Calculated properties

CaHfO$_3$ (calcium hafnate) (Imma) by HSE -> unit-cell edge length a 5.705 Å, lattice parameter b 7.954 Å, unit-cell edge length c 5.630 Å, crystal density 6.930 g/cm^3, avg. NN distance r$_{NN}$ 2.118 Å, shortest interatomic distance involving Hf 2.061 Å
YCu$_4$Ga$_2$ (I4/mmm) by r²SCAN -> bulk resistivity at room temperature 17.4 micro-ohm cm